Simulation summary

Q: What does PBEsol give for Mg3Rh4Ga (space group P4/mmm)?
A: The C44 is 87.51 GPa, the Poisson's ratio νH in the Hill approximation is 0.277, the longitudinal wave velocity of the polycrystalline aggregate is 5.506 km s⁻¹, the transverse elastic wave velocity in the polycrystal is 3.058 km s⁻¹ and the Debye temperature from elastic constants is 418.0 K.

Q: What does SevenNet-l3i5 (machine-learned potential) give for BaCuPTe4 (space group I-4)?
A: The formation energy from the elements is -0.5 eV per atom.

Task: estimate the LDA result for C2H4S2 (space group Pna21) (under 3 GPa).
Answer: calculated energy gap 1.6 eV

Q: What does r2SCAN give for FePd3Ni4 (space group Immm)?
A: The theoretical density is 10.10 g/cm^3, the mean NN distance is 2.543 Å, the unit cell dimension a is 3.627 Å, the lattice parameter b is 3.732 Å, the lattice parameter c is 14.81 Å and the ⟨dNN⟩ (Pd site, 12-fold coordination) is 2.621 Å.